Computed values

Within r2SCAN, Ni2AuSn4(01-12) (R-3m, No. 166) (terminated by Sn over NiSn) is found to have a surface energy per unit area of 1.03 J/m2.
Ca5Cu6O12(120) (P2/c, No. 13) (terminated by 5 O over 2 O) was studied in r2SCAN, where its surface energy per unit area equals 0.83 J/m2.
Within r2SCAN, the (100) surface of Cu5O4(PO4)2 (P-1) (ending in O (out of 3 O) over O, half a plane of P, 2 O (out of 3 O) and O) is found to have a surface energy per unit area of 0.68 J/m2.
The (101) surface of PrRh2Ge2 (I4/mmm) (ending in half a plane of Pr over Rh) was studied in r2SCAN, where its surface energy per unit area equals 1.59 J/m2.
Within r2SCAN, Nb2BN(001) (Cmcm, No. 63) (terminated by Nb2BN over Nb2BN) is found to have a surface energy per unit area of 3.05 J/m2.
Within r2SCAN, tetragonal LaOCl(103) (terminated by Cl over LaO) is found to have a surface energy per unit area of 0.60 J/m2.
Within r2SCAN, Y2Ni3Si5(101) (Ibam, No. 72) (terminated by Ni over Si) is found to have a surface energy per unit area of 1.48 J/m2.
Within r2SCAN, Ti3Mn2Cu(101) (P4/mmm, No. 123) (terminated by TiMn over TiCu) is found to have a surface energy per unit area of 1.86 J/m2.
Cu2HgSiTe2Se2(010) (Fmm2, No. 42) (terminated by half a layer of Cu over Te) was studied in r2SCAN+rVV10, where its surface energy per unit area equals 0.62 J/m2.
Within r2SCAN, PdSn4(001) (Ccce, No. 68) (terminated by 2 Sn over Pd) is found to have a surface energy per unit area of 0.65 J/m2.
The (110) surface of PdCrSbO6 (P42nm) (ending in 3 O over Pd2Cr2Sb2O6) was studied in r2SCAN+U, where its surface energy per unit area equals 1.15 J/m2.
Within r2SCAN, the (10-11) surface of C14 SrMg2 (P63/mmc) (ending in half a plane of Mg over Mg and Sr) is found to have a surface energy per unit area of 0.68 J/m2.